[r2SCAN meta-GGA] 4H-carborundum (No. 186), Cu_C, 4H phase, k-type C position, uncharged defect, 3 unpaired e⁻: minimum principal value of the onsite force-constant tensor Φ_ii of the copper atom = 19.3 eV/Å², Cu self-force constant in the principal direction of intermediate stiffness = 19.3 eV/Å², maximum principal value of the onsite force-constant tensor Φ_ii of the copper atom = 19.4 eV/Å²